1. intermetallic Ba5Pt2Zn5 (C2/m): r2SCAN nearest neighbours (Pt–Zn) 2.55 Å, nearest neighbours (Zn–Zn) 3.31 Å, nearest neighbours (Ba–Zn) 3.32 Å, nearest neighbours (Ba–Pt) 3.33 Å
2. intermetallic Hf6AlBi2 (P-62m): r2SCAN mean Bader charge (Hf) 0.81 e, mean Bader charge (Al) -1.43 e, mean Bader charge (Bi) -1.71 e